Computed values

NiSnBi2O8 (C2/m) was studied in DFT-PBE, where its mean distance from the Bi site to its 4 nearest neighbours equals 2.244 Å.